Simulation summary

SrY2Mg9 (space group R-3m) by DFT-r2SCAN → bulk modulus 38 GPa
Rb2PtS2 (space group Cmc21) by r2SCAN+rVV10 → energy above hull 31 meV/atom, cohesive energy 3.86 eV/atom, density 5.36 g/cm³, formation energy with spin-orbit coupling -1.064 eV/atom